Computed values

We ran PET-OMat-S (machine-learned potential) on Zr3PdAl3Si2 (space group P-62m) and found that its elastic stiffness coefficient c44 is 82.07 GPa, its Poisson's ratio (Voigt–Reuss–Hill average) is 0.341, its polycrystalline longitudinal elastic wave velocity v_l is 5.885 km s⁻¹, its S-wave velocity of the polycrystalline material is 2.889 km s⁻¹ and its elastic-constant Debye temperature T_D is 374.4 K.
We ran SevenNet-l3i5+D3(BJ) (machine-learned potential) on Ba2 F1 O3 Sc1 (space group P4/nmm) and found that its elastic stiffness coefficient c44 is 33.03 GPa, its Poisson's ratio (Voigt–Reuss–Hill average) is 0.285, its polycrystalline longitudinal elastic wave velocity v_l is 5.057 km s⁻¹, its S-wave velocity of the polycrystalline material is 2.772 km s⁻¹ and its elastic-constant Debye temperature T_D is 357.8 K.
We ran PBEsol on ordered Ga0.5In0.5S (space group R3m) (remark: doubtful: it relaxed to a cell whose proportions differ from the given one's by over 8%) and found that its elastic stiffness coefficient c44 is 27.36 GPa, its Poisson's ratio (Voigt–Reuss–Hill average) is 0.290, its polycrystalline longitudinal elastic wave velocity v_l is 4.314 km s⁻¹, its S-wave velocity of the polycrystalline material is 2.344 km s⁻¹ and its elastic-constant Debye temperature T_D is 287.2 K.
We ran PBEsol on LiNbIrGa (space group F-43m) and found that its elastic stiffness coefficient c44 is 131.2 GPa, its Poisson's ratio (Voigt–Reuss–Hill average) is 0.294, its polycrystalline longitudinal elastic wave velocity v_l is 5.351 km s⁻¹, its S-wave velocity of the polycrystalline material is 2.889 km s⁻¹ and its elastic-constant Debye temperature T_D is 396.9 K.
When ordered Ta2W0.5Mo0.5 (space group P4/mmm) is calculated with PET-OMat-S (machine-learned potential), the elastic stiffness coefficient c44 is 43.36 GPa, the Poisson's ratio (Voigt–Reuss–Hill average) is 0.381, the polycrystalline longitudinal elastic wave velocity v_l is 4.203 km s⁻¹, the S-wave velocity of the polycrystalline material is 1.841 km s⁻¹ and the elastic-constant Debye temperature T_D is 238.8 K.
We ran MACE-MPA-0 (machine-learned potential) on Al1 Ir2 Sn2 (space group P-3m1) and found that its elastic stiffness coefficient c44 is 53.78 GPa, its Poisson's ratio (Voigt–Reuss–Hill average) is 0.363, its polycrystalline longitudinal elastic wave velocity v_l is 4.311 km s⁻¹, its S-wave velocity of the polycrystalline material is 1.997 km s⁻¹ and its elastic-constant Debye temperature T_D is 254.2 K.
We ran Stillinger-Weber (force field) on ZnHg3Se4 (space group I-42m) and found that its elastic stiffness coefficient c44 is 25.03 GPa, its Poisson's ratio (Voigt–Reuss–Hill average) is 0.332, its polycrystalline longitudinal elastic wave velocity v_l is 3.295 km s⁻¹, its S-wave velocity of the polycrystalline material is 1.653 km s⁻¹ and its elastic-constant Debye temperature T_D is 184.6 K.
We ran PET-OMat-S (machine-learned potential) on In1 Ru2 W1 (space group P4/mmm) and found that its elastic stiffness coefficient c44 is 85.54 GPa, its Poisson's ratio (Voigt–Reuss–Hill average) is 0.344, its polycrystalline longitudinal elastic wave velocity v_l is 4.510 km s⁻¹, its S-wave velocity of the polycrystalline material is 2.197 km s⁻¹ and its elastic-constant Debye temperature T_D is 291.0 K.
When Co2 P2 Ti1 (space group P-3m1) is calculated with MACE-MPA-0 (machine-learned potential), the elastic stiffness coefficient c44 is 95.30 GPa, the Poisson's ratio (Voigt–Reuss–Hill average) is 0.297, the polycrystalline longitudinal elastic wave velocity v_l is 6.482 km s⁻¹, the S-wave velocity of the polycrystalline material is 3.480 km s⁻¹ and the elastic-constant Debye temperature T_D is 491.4 K.
When Mn2OsSn (space group F-43m) is calculated with HSE06, the elastic stiffness coefficient c44 is 109.7 GPa, the largest local spin magnetic moment μ_spin is 4.259 μ_B, the Poisson's ratio (Voigt–Reuss–Hill average) is 0.369, the polycrystalline longitudinal elastic wave velocity v_l is 4.337 km s⁻¹, the S-wave velocity of the polycrystalline material is 1.977 km s⁻¹ and the elastic-constant Debye temperature T_D is 262.7 K.
We ran MACE-MPA-0+D3(BJ) (machine-learned potential) on Be1 Cd4 Te5 (space group R3m) and found that its elastic stiffness coefficient c44 is 9.19 GPa, its Poisson's ratio (Voigt–Reuss–Hill average) is 0.376, its polycrystalline longitudinal elastic wave velocity v_l is 3.246 km s⁻¹, its S-wave velocity of the polycrystalline material is 1.446 km s⁻¹ and its elastic-constant Debye temperature T_D is 152.6 K.
We ran PET-OMAD-S (machine-learned potential) on Al1 Lu2 O6 Y1 (space group R-3) and found that its elastic stiffness coefficient c44 is 57.40 GPa, its Poisson's ratio (Voigt–Reuss–Hill average) is 0.286, its polycrystalline longitudinal elastic wave velocity v_l is 5.452 km s⁻¹, its S-wave velocity of the polycrystalline material is 2.985 km s⁻¹ and its elastic-constant Debye temperature T_D is 427.7 K.
When Al1 B1 Cu2 Se4 (space group I-4) is calculated with PET-MAD-S 1.6 (machine-learned potential), the elastic stiffness coefficient c44 is 49.31 GPa, the Poisson's ratio (Voigt–Reuss–Hill average) is 0.289, the polycrystalline longitudinal elastic wave velocity v_l is 4.882 km s⁻¹, the S-wave velocity of the polycrystalline material is 2.660 km s⁻¹ and the elastic-constant Debye temperature T_D is 329.7 K.
We ran PET-OMAD-S (machine-learned potential) on P2 Y1 Zr1 (space group R-3m) and found that its elastic stiffness coefficient c44 is 99.84 GPa, its Poisson's ratio (Voigt–Reuss–Hill average) is 0.259, its polycrystalline longitudinal elastic wave velocity v_l is 6.334 km s⁻¹, its S-wave velocity of the polycrystalline material is 3.612 km s⁻¹ and its elastic-constant Debye temperature T_D is 442.7 K.
We ran PET-OMat-S (machine-learned potential) on Al2 Mo1 Ti3 (space group P-3m1) and found that its elastic stiffness coefficient c44 is 46.25 GPa, its Poisson's ratio (Voigt–Reuss–Hill average) is 0.332, its polycrystalline longitudinal elastic wave velocity v_l is 6.302 km s⁻¹, its S-wave velocity of the polycrystalline material is 3.161 km s⁻¹ and its elastic-constant Debye temperature T_D is 417.9 K.
When ordered Hf0.5Zr0.5Mo (space group P4/mmm) is calculated with PET-OMAD-S (machine-learned potential), the elastic stiffness coefficient c44 is 25.05 GPa, the Poisson's ratio (Voigt–Reuss–Hill average) is 0.409, the polycrystalline longitudinal elastic wave velocity v_l is 4.097 km s⁻¹, the S-wave velocity of the polycrystalline material is 1.607 km s⁻¹ and the elastic-constant Debye temperature T_D is 207.6 K.